DFT (r2SCAN) predicts that WMoN4 [Pc] (no spin) has an average volume per atom of 9.4 Å³ per atom.
DFT (r2SCAN) predicts that orthorhombic calcium manganite has a density ρ of 4.64 g/cm^3, a formation energy ΔEcp relative to the most competing phases of 5 meV per atom and a cohesive energy per atom of 5.39 eV/atom.
DFT (r2SCAN) predicts that Cu2Zr2O5 [P-1] has a formation energy from the elements of -2.60 eV/atom.
DFT (r2SCAN) predicts that OsMn3B [P4mm, #99] has a density ρ of 10.10 g/cm^3, a formation energy ΔEcp relative to the most competing phases of 459 meV per atom, a cohesive energy per atom of 4.60 eV/atom and a density of states at the Fermi level of 0.52 per eV per atom.
DFT (r2SCAN) gives the (110) facet of ScAgBa2O4 [P4/mmm, #123] (remark: may be polar) a surface energy σ of 1.76 J/m2.
r2SCAN+rVV10 gives AlCd2AsS2 [Imm2, #44] an incompressibility of 66 GPa.
DFT (r2SCAN) gives AuGeN [P2_1/m, #11] a magnetic moment of 0.00 Bohr magnetons per atom.
r2SCAN+U predicts that V2ZnCuO6 [P-1, #2] has a largest atomic magnetic moment of 1.48 μB, a Js of 0.00 T and an energy of the lowest non-ferromagnetic order relative to the ferromagnetic state of -5 meV per magnetic atom.